Computed values

4H-SiC, interstitial platinum atom, direction-averaged, 4H stacking, 1 × 10²⁰ uncharged defects per cm³; r²SCAN + T-matrix and Boltzmann transport (remark: this method missed its lab check); κ_L reduction at 300 K: 78 %; defect contribution to the thermal resistivity at 300 K: 8.2 m K/kW
MgO in #225, substitutional bismuth on the magnesium site, [defect] = 1×10²⁰ cm⁻³, q = +3, ignoring scattering from mobile carriers; HSE06 (partly with r²SCAN force constants) + T-matrix and Boltzmann transport (remark: the same calculation in r2SCAN missed its lab check on dopants that give free carriers; the defect's scattering is probably a little low); κ_L reduction at 300 K: 41 %; defect contribution to the thermal resistivity at 300 K: 12 m K/kW
ZnInGaO4 in #160, substitutional silver on the zinc site, ordered cell, q = +1, no phonon-electron scattering, n_def = 1e20 cm⁻³, isotropic average; r²SCAN + T-matrix and Boltzmann transport (remark: this method missed its lab check on dopants that give free carriers; the defect's scattering is probably a little low; the real, disordered material conducts heat much less well; probably a little high, from the phonon mesh); κ_L reduction at 300 K: 24 %; defect contribution to the thermal resistivity at 300 K: 13 m K/kW
zinc blende GaAs, interstitial titanium atom, 1 × 10^20 defects per cm^3, each with charge +1 and 3 unpaired electrons, no phonon scattering by free carriers; HSE06 (partly with r²SCAN force constants) + T-matrix and Boltzmann transport (remark: the same calculation in r2SCAN missed its lab check on dopants that give free carriers; the defect's scattering is probably a little low; leaves out scattering by the defect's spin or reorientation); κ_L reduction at 300 K: 33 %; defect contribution to the thermal resistivity at 300 K: 11 m K/kW
cubic ZnTe, interstitial hydrogen atom, [defect] = 1×10²⁰ cm⁻³, q = -1, ignoring scattering from mobile carriers; PBEsol (partly with r²SCAN force constants) + T-matrix and Boltzmann transport (remark: the same calculation in r2SCAN missed its lab check on dopants that give free carriers; the defect's scattering is probably a little low; rough, as an atom is too loosely held to be harmonic); κ_L reduction at 300 K: 65 %; defect contribution to the thermal resistivity at 300 K: 86 m K/kW
zinc blende BP, substitutional copper on the boron site, [defect] = 1×10²⁰ cm⁻³, q = -2, ignoring scattering from mobile carriers; r²SCAN + T-matrix and Boltzmann transport (remark: this method missed its lab check on dopants that give free carriers); κ_L reduction at 300 K: 66 %; defect contribution to the thermal resistivity at 300 K: 4.2 m K/kW
monoclinic HfO2 in #14, substitutional arsenic on the hafnium site, q = +1, defect density 1×10²⁰ cm⁻³, without phonon-carrier scattering, orientational average; PBEsol (partly with r²SCAN force constants) + T-matrix and Boltzmann transport (remark: the same calculation in r2SCAN missed its lab check on dopants that give free carriers; the defect's scattering is probably a little low; the host's anharmonic force constants fit less well than usual); κ_L reduction at 300 K: 15 %; defect contribution to the thermal resistivity at 300 K: 13 m K/kW
beta-Ga2O3, interstitial zinc atom, q = +2, defect density 1×10²⁰ cm⁻³, without phonon-carrier scattering, orientational average; HSE06 (partly with r²SCAN force constants) + T-matrix and Boltzmann transport (remark: the same calculation in r2SCAN missed its lab check on dopants that give free carriers; the defect's scattering is probably a little low; probably a little high, from the phonon mesh); κ_L reduction at 300 K: 27 %; defect contribution to the thermal resistivity at 300 K: 23 m K/kW
zinc-blende AlP in F-43m, Ru on Al's site, charge +1, no free-carrier scattering, 1e20 defects/cm³; r²SCAN + T-matrix and Boltzmann transport (remark: this method missed its lab check on dopants that give free carriers; the defect's scattering is probably a little low); κ_L reduction at 300 K: 53 %; defect contribution to the thermal resistivity at 300 K: 11 m K/kW
wurtzite GaN in #186, substitutional lead on the gallium site, q = -1, defect density 1×10²⁰ cm⁻³, without phonon-carrier scattering, orientational average; r²SCAN + T-matrix and Boltzmann transport (remark: this method missed its lab check on dopants that give free carriers; the defect's scattering is probably a little low); κ_L reduction at 300 K: 69 %; defect contribution to the thermal resistivity at 300 K: 9.2 m K/kW
cubic diamond (C), interstitial iron atom, [defect] = 1×10²⁰ cm⁻³, q = +2, ignoring scattering from mobile carriers; HSE06 (partly with r²SCAN force constants) + T-matrix and Boltzmann transport (remark: the same calculation in r2SCAN missed its lab check on dopants that give free carriers; from a small supercell, whose images affect the defect strongly); κ_L reduction at 300 K: 88 %; defect contribution to the thermal resistivity at 300 K: 2.7 m K/kW
α-Al2O3, interstitial phosphorus atom, q = -1, defect density 1×10²⁰ cm⁻³, without phonon-carrier scattering, orientational average; PBEsol (partly with r²SCAN force constants) + T-matrix and Boltzmann transport (remark: the same calculation in r2SCAN missed its lab check on dopants that give free carriers; the defect's scattering is probably a little low); κ_L reduction at 300 K: 36 %; defect contribution to the thermal resistivity at 300 K: 16 m K/kW
zinc-blende ZnSe in F-43m, As on Se's site, charge -1, no free-carrier scattering, 1e20 defects/cm³; r²SCAN + T-matrix and Boltzmann transport (remark: this method missed its lab check on dopants that give free carriers; the defect's scattering is probably a little low; the change in the bonds probably reaches beyond the atoms calculated); κ_L reduction at 300 K: 5.5 %; defect contribution to the thermal resistivity at 300 K: 3.2 m K/kW
zinc blende Ge0.5Si0.5 in #216, substitutional rhodium on the germanium site, ordered model, charge q = 0, spin moment 1 μ_B per defect, n_def = 1×10²⁰ cm⁻³; PBEsol (partly with r²SCAN force constants) + T-matrix and Boltzmann transport (remark: the same calculation in r2SCAN missed its lab check; leaves out scattering by the defect's spin or reorientation; rough, as its electronic state depends on the k-points; the real, disordered material conducts heat much less well); κ_L reduction at 300 K: 71 %; defect contribution to the thermal resistivity at 300 K: 22 m K/kW
rutile SnO2 in #136, substitutional chlorine on the oxygen site, q = +1, defect density 1×10²⁰ cm⁻³, without phonon-carrier scattering, orientational average; PBEsol (partly with r²SCAN force constants) + T-matrix and Boltzmann transport (remark: the same calculation in r2SCAN missed its lab check on dopants that give free carriers; the defect's scattering is probably a little low); κ_L reduction at 300 K: 19 %; defect contribution to the thermal resistivity at 300 K: 6.0 m K/kW